Computed values

| compound | symmetry | experiment | theory | result |
|---|---|---|---|---|
| C₁₃H₉N₃O₄Se | P-1 | - | r²SCAN+rVV10 shifted to the HSE06 gap | refractive index at 589 nm nearly normal to the ac plane 1.58; refractive index at 589 nm in a direction 21° from the a axis 2.12; principal index of refraction at λ = 589 nm with vibration direction 14° from c 2.36 |
| C₁₅H₁₅Br₂Cu₂N₃O₃ | P-1 | - | r²SCAN+rVV10 shifted to the HSE06 gap | refractive index at 589 nm in a direction 6° from the a axis 1.75; principal index of refraction at λ = 589 nm with vibration direction 21° from c 1.99; n (λ = 589 nm, E at 16° to b) 2.37 |
| DyTmH₂Cl₄ | P-6m2 | - | r²SCAN+rVV10 shifted to the HSE06 gap | ordinary-ray index of refraction at a wavelength of 589 nm 2.04; c-axis refractive index at 589 nm 1.91 |
| Sn₅S₂Br₆ | C2/m | - | r²SCAN+rVV10 shifted to the HSE06 gap | principal index of refraction at λ = 589 nm with vibration direction 34° from c 2.78; refractive index along the b axis at 589 nm 2.92; refractive index at 589 nm in a direction 24° from the a axis 2.94 |
| C₉H₇NS₂ | P2₁/c | - | r²SCAN+rVV10 shifted to the HSE06 gap | refractive index at 589 nm in a direction 47° from the a axis 1.66; refractive index along the b axis at 589 nm 2.20; principal index of refraction at λ = 589 nm with vibration direction 30° from c 2.21 |
| BaNb₂O₆ | P4/m | - | r²SCAN shifted to the HSE06 gap | ordinary-ray index of refraction at a wavelength of 589 nm 2.27; c-axis refractive index at 589 nm 2.38 |
| Hg2CdF6 | P42/mnm | - | r²SCAN shifted to the HSE06 gap | ordinary-ray index of refraction at a wavelength of 589 nm 1.67; c-axis refractive index at 589 nm 1.69 |
| Ce₂(SeO₃)₃ | Pnma | - | r²SCAN+U shifted to the HSE06 gap | na(589 nm) 1.92; refractive index along the b axis at 589 nm 1.85; c-axis refractive index at 589 nm 1.88 |
| Zn₂V₃O₈ | R-3m | - | r²SCAN+U shifted to the HSE06 gap | ordinary-ray index of refraction at a wavelength of 589 nm 2.66; c-axis refractive index at 589 nm 2.18 |
| Eu₂GeB₂O₈ | Pbcn | - | r²SCAN shifted to the HSE06 gap | na(589 nm) 2.02; refractive index along the b axis at 589 nm 1.93; c-axis refractive index at 589 nm 1.89 |
| Ca3(PO4)2 | P21/c | refractive index = 1.588 (α, at 589 nm, least principal value) | r²SCAN shifted to the HSE06 gap | refractive index at 589 nm in a direction 60° from the a axis 1.54; principal index of refraction at λ = 589 nm with vibration direction 27° from c 1.57; refractive index along the b axis at 589 nm 1.57 |
| CsLiCeTe₃ | P2₁/m | - | r²SCAN+rVV10 shifted to the HSE06 gap | refractive index at 589 nm in a direction 8° from the a axis 2.67; refractive index at 589 nm for light polarized nearly perpendicular to the ab plane 3.01; refractive index along the b axis at 589 nm 3.34 |
| NiCoCrO4 | P41 | - | r²SCAN+U shifted to the HSE06 gap | ordinary-ray index of refraction at a wavelength of 589 nm 2.35; c-axis refractive index at 589 nm 2.37 |
| Nb₂Pt₃S₈ | Pbam | - | r²SCAN shifted to the HSE06 gap | na(589 nm) 3.37; refractive index along the b axis at 589 nm 3.50; c-axis refractive index at 589 nm 3.27 |
| AlCl₂F | Immm | - | r²SCAN+rVV10 shifted to the HSE06 gap | na(589 nm) 1.77; refractive index along the b axis at 589 nm 1.61; c-axis refractive index at 589 nm 1.74 |
| trirutile Fe₂TeO₆ | - | - | r²SCAN+U shifted to the HSE06 gap | ordinary-ray index of refraction at a wavelength of 589 nm 2.21; c-axis refractive index at 589 nm 2.34 |
| CaZrTeO₆ | P312 | - | r²SCAN shifted to the HSE06 gap | ordinary-ray index of refraction at a wavelength of 589 nm 1.93; c-axis refractive index at 589 nm 1.81 |
| HgCdIn₂I₄ | C2/m | - | r²SCAN+rVV10 shifted to the HSE06 gap | principal index of refraction at λ = 589 nm with vibration direction 16° from c 2.94; refractive index at 589 nm in a direction 42° from the a axis 3.43; refractive index along the b axis at 589 nm 3.67 |
| K₃ScP₂ | Ibam | - | r²SCAN+rVV10 shifted to the HSE06 gap | na(589 nm) 2.56; refractive index along the b axis at 589 nm 2.58; c-axis refractive index at 589 nm 2.84 |
| Cs6AlSb3 | P21/m | - | r²SCAN+rVV10 shifted to the HSE06 gap | refractive index along the b axis at 589 nm 2.96; principal index of refraction at λ = 589 nm with vibration direction 23° from c 3.21; refractive index at 589 nm in a direction 11° from the a axis 3.63 |
| α-Na₃UO₄ | - | - | r²SCAN+U shifted to the HSE06 gap | refractive index at 589 nm in a direction 10° from the a axis 1.77; refractive index along the b axis at 589 nm 1.87; refractive index at 589 nm for light polarized nearly perpendicular to the ab plane 1.88 |
| Zr₃GeO₈ | I-42m | - | r²SCAN shifted to the HSE06 gap | ordinary-ray index of refraction at a wavelength of 589 nm 2.15; c-axis refractive index at 589 nm 2.08 |
| double perovskite Pr₂MgIrO₆ | - | - | r²SCAN shifted to the HSE06 gap | principal index of refraction at λ = 589 nm with vibration direction 20° from c 0.49; refractive index along the b axis at 589 nm 0.73; refractive index at 589 nm in a direction 16° from the a axis 1.26 |
| CsCaScBr₆ | P312 | - | r²SCAN+rVV10 shifted to the HSE06 gap | ordinary-ray index of refraction at a wavelength of 589 nm 1.75; c-axis refractive index at 589 nm 1.74 |